Calculated properties

Calculations on a free-standing (100) slab, 0.83 nm thick, of iridium monosilicide in Pnma, #62 (9-atomic-layer slab, Si-terminated on both sides, unrelaxed spacing of 1.00 Å to the subsurface Ir layer) with r2SCAN yield an electronic density of states at the Fermi energy, N(EF) of 0.507 states/(eV atom).
With r2SCAN, we obtain for a Zn atom (bonded to 4 O; 3.21 Å from the defect) at an O vacancy (charge 0; the missing O was bonded to 1 In and 2 Ga; nearest metals In at 1.5 Å, Ga at 1.7 Å, Ga at 2.8 Å, Zn at 3.2 Å and Zn at 3.3 Å) in In-Ga-Zn oxide (amorphous, 2:1:1 metal atomic ratio) (remark: such values missed their lab check; a learned potential made the glass) a ⁶⁷Zn NQCC (C_Q) of 28.3 MHz and a quadrupolar asymmetry parameter ηQ of 0.34.
Calculations on the gas-phase reaction Rh(MeCp)(cod) + NH3 → Rh(NH2)(cod) + MeCpH (cod: 1,5-cyclooctadiene) with PBE0-D3(BJ) yield a magnitude of the imaginary vibrational frequency at the first-order saddle point of 374 cm^-1, a breaking N-H bond length in the transition state of 1.634 angstrom, a breaking Rh-C bond length in the transition state of 3.285 angstrom, a forming C-H bond length in the transition state of 1.189 angstrom and a forming Rh-N bond length in the transition state of 2.038 angstrom.
Calculations on the isolated neutral B–Cl diatomic system (lowest electronic state found, unrestricted calculation) with scalar-relativistic r2SCAN yield an expectation value of the S² operator with the atoms 0.07 Å apart of 6.00, an expectation value of the S² operator with the atoms 0.1 Å apart of 6.00, an expectation value of the S² operator with the atoms 0.125 Å apart of 2.01, an expectation value of the S² operator with the atoms 0.15 Å apart of 2.00, an expectation value of the S² operator with the atoms 0.2 Å apart of 2.00 and an expectation value of the S² operator with the atoms 0.25 Å apart of 2.00.